Relaxed structures from a DFT study of interstitial H near the interface of SiO2 on relaxed Si0.75Ge0.25(001)

They can include metastable forms and reference structures, such as a clean host or a free molecule. Learned potentials proposed many of the starting structures, and made any amorphous part.

A periodic cell (Ge24H5O72Si112, charge -1), relaxed in HSE06:
213
Lattice="10.9898 0 0 0 10.9898 0 0.0872 0.6446 30.3031" pbc="T T T"
H 2.699 8.338 0.022
O 10.516 5.367 0.129
O 10.9 0.326 0.334
O 5.304 9.1 0.407
O 3.52 10.917 0.397
Ge 6.604 1.189 0.534
Ge 1.69 7.31 0.522
Si 4.685 4.705 0.706
Si 6.574 6.247 0.733
Si 0.959 1.494 0.791
Si 9.861 10.155 0.838
Si 9.485 4.379 0.896
Si 5.775 8.222 1.716
Si 2.735 0.383 1.797
Si 5.585 2.895 1.926
Si 2.864 5.704 1.874
Si 0.111 8.472 1.954
Si 8.196 0.205 2.059
Si 10.852 2.973 2.133
Si 8.19 5.643 2.284
Si 4.204 7.107 3.218
Si 1.543 9.817 3.24
Si 4.141 1.603 3.258
Si 1.451 4.331 3.254
Si 9.679 7.132 3.334
Si 6.937 9.66 3.273
Si 9.54 1.57 3.452
Si 6.909 4.137 3.473
Ge 5.501 0.112 4.598
Si 2.802 2.967 4.649
Si 2.866 8.457 4.641
Ge 0.066 0.146 4.651
Ge 5.492 5.646 4.67
Ge 0.055 5.683 4.668
Si 8.335 8.449 4.723
Si 8.283 2.904 4.873
Ge 6.877 1.482 6.125
Ge 1.441 1.581 6.06
Si 4.127 4.294 6.092
Si 9.684 4.312 6.122
Ge 6.942 7.037 6.069
Ge 1.464 7.091 6.059
Si 4.164 9.786 6.077
Si 9.684 9.79 6.103
Si 2.816 0.174 7.444
Si 5.544 8.435 7.433
Si 0.058 2.942 7.461
Si 5.506 2.927 7.457
Si 2.798 5.673 7.457
Si 8.313 5.667 7.473
Si 0.057 8.437 7.466
Si 8.321 11.137 7.478
Si 4.146 1.57 8.815
Si 9.672 1.567 8.803
Si 1.441 4.29 8.807
Si 6.939 4.27 8.797
Si 4.167 7.069 8.783
Si 9.656 7.068 8.812
Si 1.456 9.79 8.811
Si 6.936 9.77 8.798
Si 8.331 2.935 10.169
Si 2.813 2.953 10.181
Ge 11.016 5.643 10.173
Ge 5.529 5.661 10.155
Si 2.832 8.43 10.173
Si 8.292 8.437 10.17
Ge 0.064 11.171 10.194
Ge 5.552 11.166 10.17
Si 9.642 9.783 11.544
Ge 1.464 1.602 11.625
Ge 6.961 1.587 11.591
Si 4.159 4.3 11.57
Si 9.661 4.266 11.593
Ge 1.451 7.028 11.565
Ge 6.921 7.064 11.579
Si 4.183 9.787 11.563
Si 5.558 2.996 12.934
Si 8.291 5.642 12.922
Si 10.99 8.396 12.87
Si 2.885 11.179 12.944
Si 0.069 2.987 13.018
Si 2.793 5.616 12.974
Si 5.515 8.436 12.963
Si 8.345 11.162 12.951
Si 1.397 9.777 14.125
Si 4.242 1.629 14.292
Si 9.664 1.602 14.319
Si 6.879 4.392 14.329
Si 9.671 6.981 14.254
Si 4.088 7.068 14.288
Si 6.993 9.749 14.273
Si 1.512 4.248 14.446
Si 8.278 3.012 15.632
Si 2.654 8.429 15.574
Si 8.379 8.386 15.62
Ge 0.12 11.166 15.596
Ge 5.684 11.195 15.614
Ge 5.464 5.806 15.735
Si 2.99 2.948 15.814
Ge 0.088 5.719 15.763
Si 2.057 0.94 16.747
Ge 3.743 10.205 16.67
Si 10.151 9.372 16.811
Si 7.026 1.625 17.012
Si 0.874 7.677 16.96
Si 6.894 7.248 17.063
Ge 9.756 4.161 17.151
Si 4.286 4.643 17.485
H 10.761 3.1 17.627
O 8.218 0.987 17.982
O 7.517 6.099 18.033
O 2.713 4.703 18.12
O 6.347 8.394 18.128
H 3.949 9.85 18.137
Si 5.428 2.769 18.306
O 9.72 9.829 18.342
O 1.803 0.761 18.402
H 4.751 5.755 18.409
O 1.088 7.479 18.605
O 4.167 1.787 18.675
Si 8.71 5.443 18.889
Si 8.799 10.94 19.067
Si 2.771 1.54 19.434
O 9.659 6.672 19.41
Si 2.074 4.392 19.557
O 0.627 5.082 19.642
Si 6.474 8.987 19.622
O 6.224 2.958 19.729
Si 0.255 6.652 19.717
O 7.51 10.214 19.727
O 1.895 2.831 19.815
O 9.708 0.698 20.205
O 8.078 4.736 20.213
O 5.017 9.493 20.155
Si 6.689 4.099 20.748
O 6.969 7.863 20.703
O 3.196 0.867 20.834
O 2.93 4.888 20.829
O 5.527 5.208 20.862
O 3.85 7.282 20.91
O 0.598 7.174 21.209
Si 4.127 5.769 21.393
Si 4.233 8.773 21.381
Si 10.305 11.32 21.665
O 2.922 9.552 21.889
O 9.875 9.791 21.92
O 0.915 11.37 21.893
Si 2.497 11.11 22.064
O 6.924 3.397 22.181
Si 6.741 7.888 22.305
O 5.319 8.621 22.593
O 9.637 1.25 22.803
Si 0.507 6.854 22.782
O 6.776 6.401 22.911
O 4.095 5.701 23.013
O 10.919 5.384 23.117
O 7.877 8.674 23.091
Si 9.418 9.027 23.247
O 3.054 0.603 23.509
O 1.921 7.026 23.529
O 10.441 7.831 23.488
O 5.096 2.21 23.742
Si 6.487 3.011 23.678
Si 9.182 1.934 24.183
O 9.773 3.404 24.18
Si 3.175 6.282 24.204
O 7.579 1.994 24.279
Si 10.039 4.949 24.399
Si 7.074 5.862 24.403
O 6.423 4.385 24.548
Si 3.989 1.383 24.572
O 8.665 5.767 24.558
O 9.445 9.893 24.576
O 2.761 5.042 25.137
O 3.943 7.36 25.127
O 3.078 2.458 25.353
O 9.71 1.221 25.535
O 6.494 6.914 25.494
O 4.657 11.416 25.712
O 10.84 5.165 25.778
Si 10.035 10.662 25.819
O 0.649 10.469 25.953
Si 3.16 3.855 26.137
Si 5.149 7.506 26.192
O 5.24 9.051 26.666
O 4.592 4.083 26.847
Si 4.496 10.45 27.013
O 9.358 10.079 27.171
O 2.912 10.209 27.245
Si 1.427 10.786 27.339
O 2.148 3.824 27.366
Si 10.566 5.078 27.356
O 4.886 6.609 27.514
O 1.32 1.372 27.606
O 9.072 5.593 27.715
O 10.703 3.55 27.916
Si 5.131 5.08 27.995
O 6.691 4.692 28.141
O 0.659 6.067 28.059
Si 1.162 2.862 28.173
O 5.04 11.071 28.427
Si 10.049 9.585 28.544
O 0.626 10.034 28.524
O 10.098 8.001 28.778
Si 7.946 5.402 28.852
Si 0.265 6.992 29.331
O 4.421 4.925 29.442
O 7.396 6.787 29.529
H 7.407 2.364 29.604
O 1.554 2.88 29.731
O 9.244 10.253 29.765
O 8.557 4.452 30.03
Si 5.068 11.198 30.069

A periodic cell (Ge48H9O144Si224, charge +1), relaxed in HSE06:
425
Lattice="10.9898 10.9898 0 -10.9898 10.9898 0 0.0872 0.6446 30.3031" pbc="T T T"
H -8.265 8.343 0.059
H 2.73 8.341 0.06
O -0.373 5.277 0.163
O -0.377 16.27 0.16
O -0.08 0.355 0.338
O -0.076 11.351 0.333
O -5.689 9.114 0.439
O 5.304 9.115 0.445
O -7.468 10.934 0.414
O 3.528 10.936 0.415
Ge 1.719 7.317 0.563
Ge -4.383 12.196 0.552
Ge 6.613 12.197 0.56
Ge 1.716 18.307 0.561
Si 4.689 4.715 0.729
Si 4.687 15.701 0.725
Si 0.955 1.522 0.832
Si -4.418 6.26 0.752
Si -1.126 10.188 0.805
Si 9.862 10.182 0.816
Si 0.962 12.514 0.83
Si -4.414 17.249 0.754
Si -1.486 4.371 0.913
Si -1.485 15.36 0.914
Si -5.219 8.23 1.741
Si 5.774 8.228 1.746
Si -8.256 11.387 1.811
Si 2.738 11.387 1.811
Si 2.869 5.698 1.907
Si 0.104 8.494 1.944
Si -5.402 13.896 1.948
Si 5.589 13.897 1.95
Si 2.868 16.688 1.903
Si 0.105 19.48 1.949
Si -2.788 11.201 2.062
Si 8.203 11.2 2.072
Si -0.156 2.968 2.189
Si -0.152 13.958 2.187
Si -2.783 5.66 2.283
Si -2.781 16.647 2.285
Si -6.791 7.113 3.236
Si 4.2 7.112 3.24
Si -9.452 9.825 3.245
Si 1.537 9.826 3.243
Si 1.443 4.331 3.277
Si -1.312 7.153 3.336
Si -4.043 9.666 3.281
Si 6.947 9.665 3.288
Si -6.854 12.607 3.273
Si 4.138 12.607 3.274
Si 1.445 15.321 3.276
Si -1.311 18.14 3.34
Si -1.464 1.564 3.487
Si -4.067 4.156 3.477
Si -1.464 12.553 3.481
Si -4.067 15.143 3.476
Ge -5.488 11.11 4.601
Ge 5.502 11.11 4.605
Si 2.796 2.971 4.672
Ge -5.492 5.659 4.679
Ge 0.049 5.697 4.674
Ge 5.5 5.656 4.681
Si -8.136 8.461 4.652
Si -2.658 8.454 4.739
Si 2.853 8.463 4.652
Si 8.334 8.453 4.742
Ge -10.924 11.137 4.668
Ge 0.065 11.138 4.665
Si 2.796 13.962 4.672
Ge 0.05 16.685 4.676
Si -2.719 2.911 4.892
Si -2.717 13.899 4.89
Ge 1.435 1.583 6.077
Si -1.312 4.322 6.126
Si 4.127 4.304 6.098
Ge -4.051 7.044 6.085
Ge 1.455 7.099 6.068
Si -6.83 9.792 6.076
Si -1.308 9.796 6.112
Si 4.157 9.793 6.077
Si 9.684 9.795 6.115
Ge -4.124 12.476 6.135
Ge 6.865 12.478 6.139
Ge 1.433 12.574 6.075
Si -1.311 15.309 6.126
Si 4.127 15.297 6.097
Ge -4.05 18.032 6.087
Ge 1.457 18.088 6.069
Si -5.457 8.444 7.442
Si 5.533 8.445 7.441
Si 0.048 2.949 7.469
Si -2.683 5.668 7.484
Si 2.792 5.68 7.463
Si 0.046 8.44 7.478
Si -2.676 11.141 7.485
Si 8.315 11.141 7.486
Si -8.178 11.161 7.453
Si 2.81 11.165 7.453
Si -5.494 13.921 7.465
Si 0.048 13.938 7.471
Si 5.494 13.926 7.466
Si -2.681 16.656 7.485
Si 2.792 16.67 7.466
Si 0.048 19.428 7.48
Si -1.33 1.574 8.809
Si -4.06 4.271 8.803
Si 1.433 4.296 8.809
Si -6.833 7.075 8.792
Si -1.347 7.073 8.82
Si 4.154 7.078 8.788
Si -9.54 9.788 8.818
Si -4.061 9.775 8.804
Si 1.445 9.792 8.815
Si 6.928 9.776 8.804
Si -6.852 12.56 8.82
Si -1.332 12.563 8.809
Si 4.133 12.568 8.818
Si -4.06 15.258 8.802
Si 1.432 15.285 8.812
Si -1.343 18.06 8.822
Si -2.677 2.933 10.18
Ge 0.015 5.648 10.177
Si -8.173 8.427 10.188
Si -2.714 8.438 10.179
Si 2.816 8.434 10.182
Ge -5.447 11.169 10.181
Ge 0.049 11.172 10.195
Ge 5.545 11.181 10.172
Si -8.189 13.941 10.179
Si -2.678 13.922 10.18
Si 2.798 13.945 10.186
Ge 0.016 16.635 10.184
Ge -5.469 16.656 10.153
Ge 5.52 16.653 10.159
Si -2.71 19.428 10.175
Ge 0.051 22.158 10.192
Si -1.361 9.784 11.545
Si -1.36 20.773 11.544
Si -1.349 4.274 11.589
Ge 1.429 7.036 11.57
Ge -4.08 7.06 11.584
Si -6.813 9.781 11.568
Si 4.167 9.806 11.552
Ge -9.538 12.591 11.613
Ge -4.038 12.573 11.608
Ge 1.442 12.597 11.618
Ge 6.948 12.579 11.609
Si -6.844 15.29 11.557
Si -1.352 15.259 11.596
Si 4.15 15.287 11.568
Ge 1.438 18.014 11.579
Ge -4.083 18.054 11.577
Si -2.709 5.647 12.937
Si -0.02 8.404 12.884
Si 5.504 8.454 12.94
Si -8.13 11.166 12.937
Si 2.86 11.184 12.938
Si -5.446 14.003 12.939
Si -2.715 16.64 12.935
Si -0.02 19.385 12.877
Si 0.036 2.966 12.994
Si 2.786 5.614 12.962
Si -5.494 8.417 12.972
Si -2.657 11.151 12.965
Si 8.334 11.153 12.958
Si 0.032 13.963 13.012
Si 5.549 14.004 12.952
Si 2.788 16.595 12.979
Si 1.373 9.797 14.125
Si 1.381 20.762 14.127
Si 4.054 7.107 14.246
Si -1.333 6.984 14.268
Si -4.006 9.72 14.269
Si 6.97 9.745 14.272
Si -6.724 12.581 14.274
Si -1.342 12.579 14.334
Si 4.255 12.59 14.285
Si 9.65 12.587 14.318
Si -4.13 15.389 14.35
Si -1.338 17.971 14.268
Si 4.076 18.037 14.305
Si 1.43 4.284 14.401
Si 1.445 15.257 14.419
Si 6.877 15.391 14.355
Si -2.647 8.362 15.645
Si 2.635 8.446 15.551
Ge -5.316 11.143 15.634
Ge 0.083 11.14 15.633
Ge 5.681 11.176 15.642
Si -2.714 14.018 15.646
Si 8.282 14.002 15.633
Si -2.652 19.363 15.628
Si 2.628 19.398 15.561
Ge 0.068 22.116 15.603
Ge 5.47 5.91 15.717
Si -8.203 13.768 15.698
Si 2.836 13.82 15.733
Ge 0.05 5.718 15.8
Ge 0.056 16.71 15.789
Ge 5.465 16.803 15.788
Ge -7.244 10.131 16.694
Ge 3.752 10.161 16.697
Si -0.858 9.323 16.833
Si -8.994 11.777 16.822
Si 2.021 11.826 16.832
Si -0.88 20.329 16.834
Si 4.021 4.402 16.867
Si 0.878 7.691 16.947
Si -3.788 12.456 16.977
Si 7.102 12.568 17.006
Si 0.854 18.681 16.962
Si -4.097 7.239 17.135
Si 6.904 7.264 17.138
Si 4.195 15.227 17.074
Ge -1.237 4.127 17.173
Ge -1.227 15.125 17.17
H -5.705 14.605 17.519
H -0.224 3.065 17.62
H -0.235 14.051 17.625
O -2.524 11.879 17.859
O 8.328 11.959 17.941
O -3.443 6.11 18.095
H 3.941 9.746 18.146
O -3.468 17.086 18.08
O 3.303 4.991 18.207
O -4.662 8.383 18.183
O 6.332 8.391 18.185
H -7.041 9.767 18.156
O 3.253 16.05 18.18
Si 5.457 13.62 18.259
O -1.221 9.7 18.408
Si -5.334 13.338 18.446
O -1.272 20.766 18.378
O -9.166 11.657 18.486
O 1.836 11.69 18.492
O 1.107 7.598 18.599
O -6.728 12.573 18.606
O 1.072 18.574 18.61
O 4.328 12.497 18.666
Si -2.254 5.407 18.925
Si -2.268 16.389 18.907
Si -2.094 10.884 19.065
Si 8.831 10.933 19.079
O 0.876 5.13 19.286
O 0.853 16.093 19.313
O 2.147 2.946 19.413
Si 2.338 4.513 19.435
O -1.233 6.571 19.439
Si -8.15 12.505 19.408
Si 2.896 12.5 19.415
O 2.24 13.954 19.424
Si 2.352 15.529 19.422
O -1.26 17.546 19.449
Si -4.511 9.057 19.647
O -3.499 10.316 19.637
Si 0.364 6.622 19.655
Si 6.464 9.044 19.663
O 7.49 10.28 19.704
O 6.079 14.131 19.662
Si 0.344 17.587 19.665
O -4.919 14.008 19.819
O -2.921 4.721 20.237
O -5.958 9.599 20.165
O 5.007 9.56 20.171
O -1.246 11.67 20.207
O 9.723 11.685 20.216
O -2.942 15.666 20.199
Si 6.618 15.188 20.735
O 2.975 4.901 20.847
O -3.975 8.007 20.765
O 6.978 7.953 20.758
Si -4.349 15.164 20.804
O 2.96 15.947 20.844
O 5.536 16.381 20.842
O 3.819 7.354 20.896
O 3.151 12.029 20.924
O -7.812 12.051 20.9
O -5.461 16.324 20.854
O 3.83 18.387 20.883
O 0.76 6.918 21.184
O 0.736 17.916 21.187
Si 4.117 5.862 21.428
Si 4.204 8.845 21.391
Si -6.767 8.876 21.382
Si 4.12 16.889 21.412
Si -0.7 11.307 21.699
Si 10.296 11.32 21.692
O 2.887 9.642 21.845
O -8.085 9.676 21.833
O -1.025 9.741 21.875
O -10.091 11.5 21.908
O -0.995 20.744 21.895
O 0.883 11.47 21.96
Si -8.515 11.217 22.098
Si 2.466 11.191 22.114
O 6.773 14.421 22.133
O -4.14 14.45 22.214
Si -4.236 8.04 22.371
Si 6.742 8.013 22.366
O -5.697 8.716 22.605
O 5.277 8.68 22.611
Si 0.458 6.658 22.749
O -1.507 12.152 22.806
O 9.519 12.165 22.816
Si 0.452 17.655 22.753
O -4.138 6.546 22.942
O 4.044 5.811 23.03
O 4.049 16.842 23.017
O -4.142 17.513 22.954
O -0.041 5.172 23.143
O -0.836 7.515 23.135
O -3.139 8.918 23.139
O 7.845 8.911 23.098
O -0.044 16.166 23.143
Si -1.534 8.941 23.169
O -0.838 18.513 23.151
Si -1.542 19.937 23.17
O 1.783 7 23.618
O -7.967 11.627 23.553
O 3.021 11.59 23.572
O 1.776 17.997 23.62
Si -4.585 14.072 23.721
Si 6.382 14.068 23.655
O -5.94 13.218 23.763
O 5.041 13.197 23.751
Si -1.876 12.836 24.224
Si 9.11 12.85 24.22
Si 3.111 17.321 24.248
Si 3.113 6.326 24.257
O -3.449 13.121 24.322
O 7.54 13.146 24.26
O -1.065 14.198 24.349
O -1.055 3.211 24.375
Si -0.939 4.798 24.445
Si -3.939 5.875 24.402
Si -0.933 15.782 24.445
Si -3.926 16.869 24.426
O -2.378 5.521 24.533
O -1.1 9.581 24.545
O -4.736 15.468 24.527
O 6.238 15.465 24.465
O -2.366 16.518 24.547
Si -7.027 12.395 24.628
Si 3.962 12.38 24.628
O -1.163 20.57 24.564
O 3.922 7.4 25.148
O 2.78 16.034 25.144
O 2.774 5.053 25.168
O 3.905 18.392 25.156
O -7.939 13.462 25.411
O 3.054 13.454 25.407
O -4.496 6.937 25.498
O -1.521 11.935 25.502
O 9.423 11.943 25.507
O -4.478 17.944 25.509
O -6.34 11.43 25.74
O -0.166 5.205 25.794
Si -0.888 10.499 25.813
O 4.654 11.429 25.751
O -0.157 16.167 25.799
Si -0.929 21.499 25.82
O 0.707 10.612 26.022
O 0.67 21.611 26.013
Si 3.157 3.874 26.188
Si -5.852 7.522 26.206
Si 5.146 7.526 26.209
Si 3.16 14.862 26.173
O -5.758 9.065 26.684
O 5.241 9.065 26.692
O -6.391 15.064 26.883
O 4.6 15.072 26.87
Si -6.495 10.465 27.049
O -1.571 9.845 27.125
Si 4.509 10.467 27.06
O -1.598 20.85 27.141
O -8.077 10.248 27.301
O 2.932 10.242 27.332
O 2.151 3.868 27.419
Si -0.423 5.121 27.378
Si -9.557 10.84 27.419
Si 1.453 10.836 27.435
O 2.153 14.857 27.407
Si -0.418 16.099 27.382
O 4.884 6.607 27.51
O 4.882 17.602 27.515
O -1.916 5.64 27.734
O -1.912 16.618 27.735
O -9.641 12.401 27.758
O 1.365 12.397 27.769
O -0.284 3.594 27.942
O -0.276 14.575 27.954
Si -5.849 16.077 28.015
Si 5.14 16.078 28.011
O 0.664 6.121 28.059
O 6.702 15.699 28.148
O 0.665 17.106 28.058
Si 1.165 2.922 28.248
Si 1.18 13.911 28.25
O -4.286 15.697 28.15
O -5.928 11.083 28.453
O 5.084 11.087 28.46
O 0.623 20.999 28.544
Si -0.926 9.532 28.572
O 0.633 10.006 28.553
Si -0.935 20.523 28.575
Si -3.043 5.429 28.867
Si -3.04 16.415 28.869
O -0.897 18.968 28.948
O -0.895 7.98 28.958
Si 0.306 6.97 29.393
Si 0.304 17.961 29.389
O -3.611 6.806 29.544
O -6.556 15.934 29.463
O 4.433 15.929 29.459
O -3.608 17.793 29.545
H -3.582 13.381 29.626
H 7.417 13.38 29.634
O -1.743 10.316 29.717
O 9.243 10.305 29.732
O 1.534 2.986 29.81
O 1.552 13.98 29.812
O -2.425 4.48 30.042
O -2.425 15.466 30.046
Si -5.916 11.212 30.094
Si 5.083 11.214 30.1
